When α-disodium molybdate is calculated with G0W0 from r²SCAN, the calculated excess of the least direct gap over the band gap by G0W0, before the exciton is 0.04 eV.
When RhAg18N6Se5O18 in P1 is calculated with r2SCAN, the largest atomic moment is 0.24 μB, the magnetisation is 0.00 T and the lead of parallel spins over the best other order is -4 meV per magnetic atom.